1. TiNb₄AlC₂ (P-6m2): MACE-MPA-0 (machine-learned potential) elastic stiffness coefficient c44 46.94 GPa, Voigt-Reuss-Hill Poisson ratio ν_VRH 0.362, longitudinal acoustic velocity (polycrystalline average) 6.200 km/s, v_t (polycrystal) 2.880 km/s, elastic-constant Debye temperature T_D 391.7 K
2. BaSbAuTe3 (P21/m): B1WC computed lowest direct bandgap 1.121 eV
3. Ta₄NiAl (I422): r²SCAN volume per atom 16.3 A^3/atom
4. AgGaSnSe₄ (I-4): WC volume per atom 26.9 A^3/atom